| Compound | Symmetry | Theory | Remark | Top optical phonon [cm-1] |
|---|---|---|---|---|
| SnSi3C2Ge2 | P3m1 | PET-OMat-S (machine-learned potential) | without LO-TO splitting | 705 |